{"compound": "clean tungsten (110) surface", "system": "reaction AlCl3 → AlCl2* + Cl* at a full inhibitor layer of (dimethylamino)trimethylsilane (bound by SiMe3(NMe2) → SiC5H14N* + ½ H2; 2.0 per nm²), less one molecule per cell,, surface cell area 1.48 nm², p = 10 Pa", "method": "transition-state theory on r2SCAN+rVV10", "remark": "not checked against measurements; with estimated vibrations", "Arrhenius activation energy of the reaction from the adsorbed state (250 °C) [eV]": 0.15, "log10 of the prefactor of the reaction from the adsorbed state in s⁻¹ (250 °C)": 13.1, "log10 of the rate constant of the reaction from the adsorbed state in s⁻¹ (250 °C)": 11.6, "log10 of the reverse rate constant in s⁻¹ (250 °C)": 12.1, "log10 of the forward rate per site in s⁻¹, ignoring the reverse reaction (250 °C)": 4.3}
{"compound": "amorphous In-Zn-O with In:Zn = 1:2", "system": "O atom (bonded to 1 In and 2 Zn; 3.82 Å from the defect) at interstitial H (charge +1; as a hydroxyl; nearest metals Zn at 2.4 Å, Zn at 2.6 Å, Zn at 2.6 Å, Zn at 2.6 Å and Zn at 2.7 Å)", "method": "LAK on r2SCAN geometries", "remark": "such values missed their lab check; a learned potential made the glass; the structure isn't a minimum in HSE06", "quadrupole coupling C_Q of ¹⁷O [MHz]": 2.73}